Formula  System  Functional  Remark  Result
gaseous Bi(vinyl)2  name: divinylbismuth  PBE0-D3(BJ)//ωB97X-D3(BJ)  not checked against measurements  vertical ionization energy 6.98 eV; adiabatic ionization energy 6.98 eV; vertical electron affinity 1.12 eV; adiabatic electron affinity 1.25 eV; anion vertical detachment energy 1.23 eV
hydroxylated (1̄11) surface of monoclinic HfO₂ with 2.3 terminal OH/nm², 2.3 bridging OH/nm² and 2.3 H₂O/nm²  band of the O-H stretch of hydrogen-bonded OH bonded to two Hf (3 modes per cell), 1.3 nm² per periodic cell  r²SCAN+rVV10  such values missed their lab check in r2SCAN+rVV10; rough for a hydrogen-bonded group  anharmonic wavenumber (Morse estimate) 3358 cm-1
a single Ni adatom on one layer of pseudomorphic Ni on Ru(0001)  -  transition-state theory on PBEsol  not checked against measurements; it's partly embedded in the top layer; the added element's arrangement is assumed  rate per path of hopping in the easiest direction (25 °C) 9.4e+06 s⁻¹; rate per path of hopping in the easiest direction (100 °C) 1.4e+08 s⁻¹; rate per path of hopping in the easiest direction (250 °C) 2.9e+09 s⁻¹; rate per path of hopping in the easiest direction (400 °C) 1.6e+10 s⁻¹
bcc W(100) with an ordered adlayer of one H atom per primitive surface cell  (1×1) surface cell  r2SCAN meta-GGA  the bare face reconstructs in a wider cell; the layer's order was imposed  mean W-H bond length between added atoms and the substrate 1.92 Å
Σ5 (310)[001] symmetric tilt GB in CsCl-type NiAl with Zn on Ni sites  1.29 solutes per nm² of boundary  r2SCAN meta-GGA  -  shortest Zn-Ni distance 2.31 Å; shortest Zn-Al distance 2.57 Å; expansion normal to the boundary, relative to the clean one 0.03 Å
hydroxylated α-Al2O3(0001), with 15.3 bridging OH per nm²  reaction O-H* + Si(nPr)Cl3 → O-Si(nPr)Cl2* + HCl (first ligand exchange), 1.37 nm² cell  ωB97M-V//r²SCAN+rVV10  not checked against measurements  adsorption energy before reaction (negative if bound) -0.74 eV; reaction energy (from the separated reactants to the separated products) -0.32 eV; reaction energy (from the separated reactants to the separated products, at the best site found) -0.58 eV; reaction energy (from the separated reactants to the adsorbed products, before desorption) -0.70 eV; desorption energy of the gaseous product 0.39 eV
reaction Ni(acac)* → Ni(CH3C(O)CHC(CH2)O)* + H* on Ni(111)  acac: acetylacetonate  rev-vdW-DF2  -  C-H distance in the transition state (breaking bond) 1.45 Å; magnitude of the transition state's imaginary frequency (rigid slab) 830 cm-1; net Bader charge on the adsorbate in the transition state -0.29 e; zero-point correction to the forward barrier -0.19 eV
a single Mo adatom on Cu(100) with Ta in a quarter of its top layer  -  r²SCAN+rVV10  this method missed its lab check on metal adatoms; a lower site may have been missed; the added element's arrangement is assumed; one such structure, met by chance  adsorption energy from the free atom, once it has entered or rearranged the surface -5.742 eV
aluminum nitride (AlN)  Ti on the Al site (TiAl), charge state +1, free-carrier scattering neglected, defect concentration 1 × 10²⁰ cm⁻³, directionally averaged  r²SCAN + T-matrix and Boltzmann transport  this method missed its lab check on dopants that give free carriers; the defect's scattering is probably a little low  lattice thermal conductivity at 300 K (with only the defect's force-constant change) 288 W/(m K)
Ge(100)-(2×1)-H with singly H-terminated dimer atoms  reaction Ge-H* + InMe3 → Ge-InMe2* + CH4 (ligand exchange on a hydrogen-ended surface), in-plane supercell area 1.28 nm²  rev-vdW-DF2//r²SCAN+rVV10  not checked against measurements  adsorption energy before reaction (negative if bound) -0.47 eV; reaction energy (from the separated reactants to the separated products) -1.48 eV; reaction energy (from the separated reactants to the adsorbed products, before desorption) -1.59 eV; desorption energy of the gaseous product 0.12 eV
surface reaction SiH₄_ads + I_ads → SiH₃_ads + HI_ads on Si-terminated TaSi₂(101̄2)  -  harmonic transition-state theory on optB88-vdW//rev-vdW-DF2  the same calculation in rev-vdW-DF2 missed its lab check on barriers; the barrier may be far too high, as the path may not begin at the reactant's lowest pose  log10 of the backward rate constant in s⁻¹ (300 °C, per site at unit coverages) 9.3
0.25 ML O(fcc)/Ir(111)-(2×2)  C atom (in C2H5; bonded to 2 H and C, and to O of the surface) of reacted AlEt3 (split into C4H10Al (on Ir and O) and C2H5 (on O)), surface coverage 0.98 nm⁻²  r²SCAN ΔSCF on r²SCAN+rVV10 geometries  not checked against measurements; other products may be lower  core-level C 1s binding-energy shift (relative to C bonded to 2 H, C and Al in gaseous AlEt3, after adding the adsorbate-free surface's work function) 2.19 eV; initial-state part of the C 1s shift (relative to C bonded to 2 H, C and Al in gaseous AlEt3, after adding the adsorbate-free surface's work function) 3.79 eV; final-state (screening) part of the C 1s shift (relative to C bonded to 2 H, C and Al in gaseous AlEt3, after adding the adsorbate-free surface's work function) -1.60 eV